Computed values

1. SrHfTe6, sheet: DFT-PBEsol unit cell dimension a 4.285 Å, mean nearest-neighbor separation 3.049 Å, vertical distance between the top and bottom atoms 9.133 Å
2. Y3TaO7 (C2221), +2% uniaxial strain parallel to [010]: DFT-PBEsol maximum distance from Ta to its first-shell neighbors 2.029 Å, average transverse strain -0.510 %
3. Sn3C2Ge (I-4m2): r2SCAN+D3(BJ) (remark: doubtful) N(E) within ~0.2 eV of EF 0.074 states/eV per atom
4. VS2, sheet, +3% uniaxial strain in its plane, at right angles to a shortest lattice vector: MS2 magnetic moment per atom 0.32 μ_B/atom
5. Cu3HgC (Pm-3m): DFT-PBE lowest optical phonon frequency at Γ (imaginary shown as negative) 88.90 cm^-1
6. ordered ZnSe0.75Te0.25 (Cm): DFT (LDA) calculated density 5.646 g/cm³, mean nearest-neighbor separation 2.440 Å, unit cell dimension a 14.91 Å, b-axis lattice constant 4.019 Å, length of lattice vector c 6.941 Å, β angle of the conventional unit cell 117.7 °
7. ordered Ga0.5Al0.5P (P3m1), -1.6% uniaxial strain parallel to [0001]: DFT (r2SCAN) directionally averaged hole effective mass (harmonic mean) 0.422 m_e
8. CaPt5 (P6/mmm), (11-20) biaxial strain, ε = +1%: DFT-PBEsol N(E) within ~0.2 eV of EF 0.594 states/eV per atom, strain energy 3.926 meV per atom, mean in-plane normal stress in the tension-positive convention 3.562 GPa
9. SiGe (Imm2): DFT (r2SCAN) E_form 0.02 eV/atom
10. Cs4PF (Pmn21), +1.5% biaxial strain in the (001) plane: DFT (LDA) N(E) within ~0.4 eV of EF 0.352 states/eV per atom
11. Mn2PtGa (Pmmm), +2% uniaxial strain along [010]: DFT-PBEsol volume per atom 13.6 A^3/atom
12. Mo7CrN8 (Pmm2), (001) biaxial strain, ε = -1.2%: DFT-PBEsol volume per atom 9.4 A^3/atom
13. CuAu-ordered Ga0.5Al0.5N, +1.5% uniaxial strain parallel to [001]: WC calculated smallest direct gap 2.525 eV
14. In2AlGaP3As (Pmm2), pressurized to 1 GPa: DFT-PBE unit cell dimension a 4.069 Å, b-axis lattice constant 8.115 Å, length of lattice vector c 5.773 Å, calculated density 4.305 g/cm³, mean nearest-neighbor separation 2.447 Å, minimum distance from In to its nearest neighbors 2.542 Å
15. hexagonal close-packed Nb: DFT-PBE N(E) within ~0.2 eV of EF 1.409 states/eV per atom, average band velocity magnitude at EF 4.704 10⁵ m/s, total energy with respect to the body-centered cubic phase 295.9 meV per atom
16. ordered W0.25Mo0.75 (R-3m), -1.2% uniaxial strain parallel to [1-100]: DFT-PBE N(E) within ~0.2 eV of EF 0.583 states/eV per atom, average band velocity magnitude at EF 7.388 10⁵ m/s, strain energy 2.391 meV per atom, axial stress under uniaxial loading (tensile positive) -3.862 GPa